DFT results

Compound & Space group & System & Method & Result \\
\hline
orthorhombic La$_2$Au$_3$Al$_4$Ge & C222 & $\mathrm{Ga_{Al}}$ defect (site 3 of 3), 1-in-12 replacement & MS-B86bl & density of states within about 0.4 eV of the Fermi level 0.397 states/eV per atom \\
monoclinic Ni$_3$Fe & Cm & $\mathrm{C_{i}}^{0}$ defect, 32-atom supercell & r2SCAN+rVV10 & density of states within about 0.4 eV of the Fermi level 0.847 states/eV per atom; spin polarisation near the Fermi level -62.75 %; net spin moment of the cell 38.83 μB; largest spin moment on one atom 3.083 μB \\